orthorhombic antimony selenide, Sc incorporated on the Sb sublattice (ScSb), at the 4c position, 5 × Se at ⟨d⟩ = 2.84 Å
functional: DD-RSH-CAM
shortest Sc–Se separation, defect charge +2: 2.67 Å
Δr(Sc) from the lattice site, q = +2: 0.77 Å
shortest Sc–Se separation, defect charge 0: 2.54 Å
Δr(Sc) from the lattice site, q = 0: 0.27 Å